Ti3NbCo8 in Cm, no. 8, neutral V_Co (site 1 of 4), periodic cell with 36 atoms by r2SCAN+rVV10 → density of states within about 0.4 eV of the Fermi level 1.279 states/eV per atom
YPd7 in Fm-3m, no. 225, Ca_Y, site fraction 1/4 by r²SCAN → lattice constant a 7.988 Å, mean distance from the doped site to its 12 nearest neighbours 2.830 Å, change in volume per atom -0.263 %
Sc4P3Se in Pm-3m, no. 221 by LDA → volume 18.0 Å³/atom
BeHg4Te5 in Cm, no. 8, (010) surface, 4.5 Å thick film by PBEsol → surface energy 0.16 J/m2
SrCo2Zn3 in P6/mmm, no. 191, neutral V_Co, 36-atom supercell, referenced to the pure elements by vdW-DF2 (remark: doubtful: it includes the strain energy of another functional's geometry) → formation energy -0.33 eV
Ag2Cu5 in R-3m, no. 166 by PBEsol → formation energy 0.10 eV/atom
CsYSnCl6 in P312, no. 149, (11-20) surface, 7.2 Å thick film by r²SCAN → electron affinity 2.58 eV
Li2CuAsS4 in I-42m, no. 121, Ni_Li, site fraction 1/8 by PET-OMat-S (machine-learned potential) → substitution energy 1.88 eV